Computed values

## zinc monoxide (ZnO) in No. 156, neutral oxygen vacancy defect (Vac_O) (site 2 of 5), 30-atom cell, O-rich
GGA-PBEsol results
defect formation energy: 3.81 eV

## Al4Au8CaSr3 in No. 44
r²SCAN results
volume: 23.1 Å³/atom